| Crystal | Space group | Theory | Result | expt. |
|---|---|---|---|---|
| SnSO | Imma, orthorhombic | DFT (r2SCAN) | crystal density 4.967 g/cc; mean nearest-neighbour distance 2.249 Å; lattice parameter a 6.685 Å; lattice parameter b 7.335 Å; lattice constant c 9.096 Å; mean nearest-neighbour (NN) distance of sulfur for a coordination number of 3 2.539 Å | SnSO (phase not stated): density 5.31 g/cm³ (experimental, not X-ray) |
| cadmium vanadium oxide (CdVO₃) | P1̄, triclinic | rev-vdW-DF2 | crystal density 4.905 g/cc; mean nearest-neighbour distance 1.836 Å; lattice parameter a 3.518 Å; lattice parameter b 4.964 Å; lattice constant c 8.278 Å; ⟨d_NN⟩ for Cd 2.299 Å | - |
| Sc5Sb2P2Se | C2/m | DFT (r2SCAN) | crystal density 4.634 g/cc; mean nearest-neighbour distance 2.695 Å; lattice parameter a 12.46 Å; lattice parameter b 5.617 Å; lattice constant c 8.787 Å; conventional unit cell angle β 134.8 deg | - |
| Nb2PdS6 | C2/m | r²SCAN+D3(BJ) | crystal density 4.640 g/cc; mean nearest-neighbour distance 2.399 Å; lattice parameter a 11.80 Å; lattice parameter b 3.276 Å; lattice constant c 9.941 Å; conventional unit cell angle β 115.5 deg | - |
| lanthanum lutetium tungsten oxide (LaLuW₃O₁₂) | Cc, monoclinic | DFT (r2SCAN) | crystal density 7.307 g/cc; mean nearest-neighbour distance 1.868 Å; lattice parameter a 7.735 Å; lattice parameter b 11.55 Å; lattice constant c 11.41 Å; conventional unit cell angle β 109.5 deg | - |
| intermetallic TaTi₃Nb₁₀Pd₂ | Pmmm, orthorhombic | DFT (r2SCAN) | crystal density 8.829 g/cc; mean nearest-neighbour distance 2.817 Å; lattice parameter a 6.413 Å; lattice parameter b 6.541 Å; lattice constant c 6.575 Å; mean nearest-neighbour (NN) distance of tantalum for a coordination number of 8 2.818 Å | - |
| intermetallic Sc₂AgAuAl₂ | P3, trigonal | DFT (r2SCAN) | crystal density 6.725 g/cc; mean nearest-neighbour distance 2.725 Å; lattice parameter a 7.362 Å; lattice constant c 7.081 Å; mean nearest-neighbour (NN) distance of gold for a coordination number of 9 2.792 Å; mean nearest-neighbour (NN) distance of silver for a coordination number of 9 2.805 Å | - |
| Hf₃Ti₅C₂N₄ | P1, triclinic | DFT (r2SCAN) | crystal density 8.419 g/cc; mean nearest-neighbour distance 2.115 Å; lattice parameter a 5.954 Å; lattice parameter b 5.988 Å; lattice constant c 6.148 Å; mean nearest-neighbour (NN) distance of hafnium for a coordination number of 4 2.200 Å | - |
| CuAg₃Zn₂Si₂Te₈ | C2, monoclinic | DFT-PBEsol | crystal density 5.848 g/cc; mean nearest-neighbour distance 2.588 Å; lattice parameter a 8.560 Å; lattice parameter b 12.34 Å; lattice constant c 8.574 Å; conventional unit cell angle β 90.01 deg | - |
| intermetallic Nb₈RuIr₃Co₁₂ | R3̄m, rhombohedral | DFT (r2SCAN) | crystal density 11.10 g/cc; mean nearest-neighbour distance 2.526 Å; lattice parameter a 9.522 Å; lattice constant c 12.17 Å; mean nearest-neighbour (NN) distance of iridium for a coordination number of 6 2.454 Å; mean nearest-neighbour (NN) distance of ruthenium for a coordination number of 6 2.436 Å | - |
| B2AsP | P-4m2 | DFT-PBEsol | crystal density 4.218 g/cc; mean nearest-neighbour distance 1.995 Å; mean nearest-neighbour (NN) distance of phosphorus for a coordination number of 4 1.977 Å; mean nearest-neighbour (NN) distance of arsenic for a coordination number of 4 2.049 Å | - |
| intermetallic TaMo₅Pt₁₀ | Immm, orthorhombic | DFT (r2SCAN) | crystal density 17.64 g/cc; mean nearest-neighbour distance 2.725 Å; lattice parameter a 7.731 Å; lattice parameter b 7.809 Å; lattice constant c 8.145 Å; mean nearest-neighbour (NN) distance of molybdenum for a coordination number of 12 2.787 Å | - |
| Ag4Ge2S4TeSe | Cm | hybrid DFT (HSE06) | crystal density 5.119 g/cc; mean nearest-neighbour distance 2.362 Å; lattice parameter a 7.218 Å; lattice parameter b 12.05 Å; lattice constant c 6.800 Å; conventional unit cell angle β 91.35 deg | - |
| La₄Co₂PdAuC₂ | I4/mmm, tetragonal | DFT (r2SCAN) | crystal density 8.048 g/cc; mean nearest-neighbour distance 2.437 Å; lattice parameter a 7.562 Å; lattice constant c 7.222 Å; mean nearest-neighbour (NN) distance of palladium for a coordination number of 22 3.713 Å; mean nearest-neighbour (NN) distance of gold for a coordination number of 22 3.713 Å | - |
| Y₃LuN₂Bi₂ | Imma, orthorhombic | DFT (r2SCAN) | crystal density 7.979 g/cc; mean nearest-neighbour distance 2.484 Å; lattice parameter a 6.407 Å; lattice parameter b 6.407 Å; lattice constant c 18.00 Å; ⟨d_NN⟩ for Y 2.315 Å | - |
| intermetallic RuPd₈ | I4/mmm, tetragonal | DFT (r2SCAN) | crystal density 11.70 g/cc | - |